Calculated properties

RPBE run on paraelectric LiNbO3 (space group R-3c) (remark: doubtful: it includes the strain energy of another functional's geometry) finished: E_f = -2.40 eV per atom [expt.: LiNbO3 (hexagonal, R3c): formation enthalpy -2.8299 eV/atom (298 K)]
DFT-PBEsol run on delta′-niobium nitride (space group P6₃/mmc, No. 194), optimized from the NiAs prototype (remark: doubtful: it includes the strain energy of another functional's geometry) finished: E_f = -1.21 eV per atom [expt.: NbN (hexagonal): formation enthalpy -56.8 kcal/mol]